When the rhombohedral RbTmS2(10-14)/tetragonal ZnSnAs2(110) heterojunction is calculated with r²SCAN+rVV10 with HSE06 band edges (remark: 4f levels left out), the ΔEv (RbTmS2 relative to ZnSnAs2) is -1.44 eV and the ΔEc (RbTmS2 relative to ZnSnAs2) is 1.10 eV.
When the cubic SrTiO3(100)/cubic SnF3(100) heterojunction is calculated with r²SCAN+rVV10 with HSE06 band edges, the ΔEv (SrTiO3 relative to SnF3) is 0.34 eV and the ΔEc (SrTiO3 relative to SnF3) is -0.30 eV.
When trigonal PtSe2(0001) on a chalcopyrite AgInTe2(001) substrate is calculated with r²SCAN+rVV10 with HSE06 band edges (remark: this method failed a lab check: a barrier's change between two metals on one substrate), the n-type Schottky barrier is -0.14 eV and the p-type Schottky barrier is 0.93 eV.
We ran r²SCAN with HSE06 band edges on a MoNi4/ZnS(110) Schottky contact (remark: this method failed its lab check) and found that its n-type Schottky barrier is 1.41 eV and its p-type Schottky barrier is 1.95 eV.
When tetragonal MoO2(100)/rhombohedral La4Ti3O12(0001) is calculated with r²SCAN+rVV10 (remark: this method failed a lab check: work of separation), the separation work is 0.57 J/m².
When TaS2 on Si(001) is calculated with r2SCAN, the areal energy density of the interface is 0.49 J/m².
When a bilayer with MgAl2S4 on top of Sb2Te3 is calculated with HSE06 with r²SCAN's spin-orbit shift, the computed band gap of Sb2Te3 is 0.718 eV and the computed band gap of MgAl2S4 is 3.018 eV.
When ζ-Fe2N-type W2C(010)/orthorhombic CsO(011) is calculated with r²SCAN+rVV10 (remark: this method failed a lab check: work of separation), the separation work is 0.45 J/m².
We ran r²SCAN+rVV10 on Pm-3m ScAl3(110) on I-42d CuAlSe2(101) and found that its shortest nearest-neighbour distance across the interface is 2.37 Å and its interfacial dipole shift is -1.05 eV.
When I-42d CuGaTe2(110) on F-43m AlSb(110) is calculated with r²SCAN+rVV10 with HSE06 band edges, the ΔEv (CuGaTe2 relative to AlSb) is 0.08 eV.
When Pd(001)/orthorhombic perovskite-type SrHfO3(001) is calculated with r²SCAN+rVV10 with HSE06 band edges, the n-type Schottky barrier is 2.63 eV.
We ran r²SCAN+rVV10 with HSE06 band edges on the anti-K2NiF4-type Ca4Bi2O(001)/tetragonal SnO2(100) heterojunction and found that its ΔEv (Ca4Bi2O relative to SnO2) is 3.39 eV and its ΔEc (Ca4Bi2O relative to SnO2) is 1.46 eV.